compound; space group; case; experiment; functional; remark; ionization potential [eV]
Mo4TeSe7; -; 2D slab; -; r²SCAN; doubtful; 5.60
hafnium titanate; Pmn2_1; (100) face, 7.8 Å film; -; PBE; -; 7.27
magnesium metagermanate; C2/m; (100) face, 16.0 Å film; -; PBEsol; -; 6.61
rhombohedral AlBiO3; -; (11-20) face, 5.4 Å film; -; PBEsol; -; 5.03
CsHF2; -; (100) film, about 9 Å thick (on the ordered crystal's own axes), with Br for the outermost F; -; HSE06; -; 7.13
SnSi; Pmma; (100) face, 6.4 Å film, hydrogen-capped; -; LDA; -; 4.13
arsenic(III) sulfide; -; 2D slab; -; PBEsol; -; 5.78
GeS; -; neutral S vacancy in a sheet, 32-atom cell; -; HSE03; -; 5.04
HgCdSSe; R3m; (11-20) face, 4.2 Å film; -; LDA; -; 5.81
chalcopyrite AGSe; -; (110) face, 8.4 Å film; -; PBEsol; -; 5.68
GaInSSe; P3m1; 2D slab, 1 layer; -; PBE+D3(BJ); -; 5.86
rutile SnO2; P42/mnm; (100) surface, 7.2 Å film; SnO2 (P42/mnm): ionisation energy 7.9 eV (valence band maximum relative to vacuum); LDA; -; 8.10
BiSb; R3m; (11-20) surface, 6.7 Å film; -; LAK; -; 4.66
Zn3Hg2S5; -; thin (11-20)-oriented layer, about 8 Å thick (on the ordered crystal's own axes), with Te for the outermost S; -; PBEsol; -; 5.53
beryllium chloride; P-3m1; 2D slab, 3 layers; -; rev-vdW-DF2; -; 7.77
SnGeSb4Se8; Cm; 2D slab, 1 layer; -; vdW-DF-cx; doubtful; 5.50